DFT results

Calculations on Ag3PtSbTe4 [P21/c, monoclinic] with r2SCAN+rVV10 yield a formation energy of -0.17 eV per atom. Calculations on Tl2TiO5 [Pnma, orthorhombic] with r2SCAN+U+rVV10 yield a formation energy of -1.72 eV per atom. Calculations on CdFe4V2O12 [R3m, rhombohedral] with r2SCAN+U yield a formation energy of -1.86 eV per atom. With DFT (r2SCAN), we obtain for Sc7N [P21] a formation energy of -0.50 eV per atom. Calculations on CuMnGaO3 [P3m1, trigonal] with r2SCAN+U yield a formation energy of -1.66 eV per atom. Calculations on La3Nb2Ge2 [P4/mmm, tetragonal] with DFT (r2SCAN) yield a formation energy of -0.52 eV per atom. With DFT (r2SCAN), we obtain for Ga2Ge [Pmna, orthorhombic] (no spin) a formation energy of 0.05 eV per atom. Calculations on SrMnGeO5 [C2/m, monoclinic] with r2SCAN+U yield a formation energy of -2.33 eV per atom. With DFT (r2SCAN), we obtain for VPd2Au [I4/mmm, tetragonal] a formation energy of -0.28 eV per atom. Calculations on Co2Zn3Sb4 [P21/c] with r2SCAN+rVV10 yield a formation energy of -0.03 eV per atom. With r2SCAN+U, we obtain for Cu2ZnNiO5 [P-1, triclinic] a formation energy of -0.95 eV per atom. With DFT (r2SCAN), we obtain for LaTa2NbN6 [P-1] a formation energy of -1.39 eV per atom. Calculations on SrI2Br4 [I41/a, tetragonal] with r2SCAN+rVV10 yield a formation energy of -1.00 eV per atom. With DFT (r2SCAN), we obtain for Mn2FeN2 [I4/mmm, tetragonal] a formation energy of -0.46 eV per atom. Calculations on AgGa4P3Se2 [Cmc21] with r2SCAN+rVV10 yield a formation energy of -0.49 eV per atom. Calculations on In [Cmce, orthorhombic] with DFT (r2SCAN) yield a formation energy of -0.02 eV per atom. With DFT (r2SCAN), we obtain for Cu2Mg2O3 [Pmm2, orthorhombic] a formation energy of -1.88 eV per atom. With DFT (r2SCAN), we obtain for YCoIn2 [Pmma] a formation energy of -0.36 eV per atom. Calculations on K4BN2Cl [P21] with DFT (r2SCAN) yield a formation energy of -0.95 eV per atom. With DFT (r2SCAN), we obtain for Mn2Ni2SbTe [F-43m] a formation energy of -0.36 eV per atom. Calculations on Bi2NiSiS6 [P21/c, monoclinic] with r2SCAN+rVV10 yield a formation energy of -0.48 eV per atom. With DFT (r2SCAN), we obtain for Ca3ScAlSb4 [C2/m] a formation energy of -0.99 eV per atom. With r2SCAN+rVV10, we obtain for BiNbSbSe6 [P-1, triclinic] a formation energy of -0.44 eV per atom. With DFT (r2SCAN), we obtain for SrPrMn2As2N [I4mm, tetragonal] a formation energy of -1.05 eV per atom.